Within GGA-PBEsol, NbLiCu$_4$ [F$\bar{4}$3m] (on the lattice of NbPdCu4) is found to have an average DOS within approximately ±0.2 eV of the Fermi level of 0.660 states/eV per atom, an intraband plasma frequency ω$_p$ (isotropic average) of 3.091 eV and a ρ × λ (directional average) of 14.80 10⁻¹⁶ Ω m².

Within HSE, In5NAs3Sb [R3m] is found to have an average DOS within approximately ±0.2 eV of the Fermi level of 0.072 states/eV per atom.

Within r²SCAN, Sc3Rh2Zn [P4/mmm] is found to have an average DOS within approximately ±0.2 eV of the Fermi level of 0.417 states/eV per atom, a modulus of rigidity (Hill average) of 53.79 GPa, a modulus of elasticity (Hill average) of 139.8 GPa, a C11 of 191.2 GPa, a C12 of 88.13 GPa and a C13 of 83.58 GPa.

Within vdW-DF, VPd [Pmma] is found to have an average DOS within approximately ±0.2 eV of the Fermi level of 1.396 states/eV per atom and a ⟨v$_F$⟩ of 2.581 10⁵ m/s.

BGa$_3$P$_3$Sb [P3m1] was studied in HSE, where its average DOS within approximately ±0.2 eV of the Fermi level equals 0.130 states/eV per atom.

Mo$_4$SnGeC$_2$ [P$\bar{6}$m2] was studied in HSE, where its average DOS within approximately ±0.2 eV of the Fermi level equals 0.452 states/eV per atom.

Within HSE, Ta2Co [I4/mcm] (-1% biaxial strain in the (110) plane) (remark: doubtful: the average over energy may be far from the value at the Fermi level itself, and can even change the other way) is found to have an average DOS within approximately ±0.2 eV of the Fermi level of 0.627 states/eV per atom.

HfPdNi$_2$Ge$_2$ [P4mm] (+3% biaxial strain in the (001) plane, other dimensions held) was studied in HISS+SOC, where its average DOS within approximately ±0.2 eV of the Fermi level equals 0.597 states/eV per atom.

copper dialuminide [P2/m] was studied in WC, where its average DOS within approximately ±0.2 eV of the Fermi level equals 0.285 states/eV per atom.

Within HSE, Ir2PtCuAl2 [C2] is found to have an average DOS within approximately ±0.2 eV of the Fermi level of 0.378 states/eV per atom.

Sr$_3$ZnAl$_3$Si$_2$ [P$\bar{6}$2m] was studied in DFT-LDA (remark: doubtful), where its average DOS within approximately ±0.2 eV of the Fermi level equals 0.418 states/eV per atom.

Within MS-B86bl, PdAuAgIn [Pmmm] (on the lattice of PdAuCuIn) is found to have an average DOS within approximately ±0.2 eV of the Fermi level of 0.353 states/eV per atom and a ⟨v$_F$⟩ of 8.023 10⁵ m/s.

Within HSE, V$_4$GaSiN$_2$ [P$\bar{6}$m2] is found to have an average DOS within approximately ±0.2 eV of the Fermi level of 0.628 states/eV per atom.

MoWGe$_2$Si$_2$ [Cmmm] was studied in GGA-PBEsol, where its average DOS within approximately ±0.2 eV of the Fermi level equals 0.148 states/eV per atom, its modulus of rigidity (Hill average) equals 173.3 GPa, its modulus of elasticity (Hill average) equals 405.7 GPa, its intraband plasma frequency ω$_p$ (isotropic average) equals 2.545 eV, its ρ × λ (directional average) equals 46.89 10⁻¹⁶ Ω m² and its isotropic Poisson ratio (VRH) equals 0.171.

Rh3NiGa2 [P-3m1] (+1.5% shear strain between [0001] and [11-20]) was studied in GGA-PBEsol, where its average DOS within approximately ±0.2 eV of the Fermi level equals 0.933 states/eV per atom, its maximum spin magnetic moment on a single atom equals 0.461 μ_B, its E(ε) − E(0) equals 0.609 meV atom⁻¹ and its shearing stress equals 1.010 GPa.

Within r²SCAN+rVV10, Hf$_2$CAl [R3m] is found to have an average DOS within approximately ±0.2 eV of the Fermi level of 0.276 states/eV per atom and a ⟨v$_F$⟩ of 5.672 10⁵ m/s.

Ti$_3$Cu$_4$Si$_2$ [P$\bar{6}$2m] was studied in optB88-vdW, where its average DOS within approximately ±0.2 eV of the Fermi level equals 0.514 states/eV per atom.

SrPtCuZn [R3m] (+2.4% uniaxial strain along [1-100], other dimensions held) was studied in r²SCAN, where its average DOS within approximately ±0.2 eV of the Fermi level equals 0.366 states/eV per atom, its ⟨v$_F$⟩ equals 6.606 10⁵ m/s, its E(ε) − E(0) equals 5.263 meV atom⁻¹ and its stress along the uniaxial loading direction (positive for tension) equals 3.160 GPa.

SrPdAg [P-6m2] was studied in WC, where its average DOS within approximately ±0.2 eV of the Fermi level equals 0.332 states/eV per atom and its ⟨v$_F$⟩ equals 8.185 10⁵ m/s.

Within TASK, TaSiSb [P4/nmm] is found to have an average DOS within approximately ±0.2 eV of the Fermi level of 0.169 states/eV per atom.

TaHfSi [Fmmm] (on the lattice of TaNbSi) was studied in HSE, where its average DOS within approximately ±0.2 eV of the Fermi level equals 0.407 states/eV per atom.

TaNbAgNi [P4mm] was studied in DFT-LDA, where its average DOS within approximately ±0.2 eV of the Fermi level equals 0.809 states/eV per atom and its ⟨v$_F$⟩ equals 2.750 10⁵ m/s.

LaNiGa [C2/m] was studied in HSE, where its average DOS within approximately ±0.2 eV of the Fermi level equals 0.527 states/eV per atom.

Within PBEsol+SOC, SrFe$_2$Sb$_2$ [P$\bar{3}$m1] (on the lattice of SrMn2Sb2) is found to have an average DOS within approximately ±0.2 eV of the Fermi level of 0.787 states/eV per atom, a maximum spin magnetic moment on a single atom of 2.566 μ_B and a maximum magnitude of the site-projected orbital moment of 0.106 μ_B.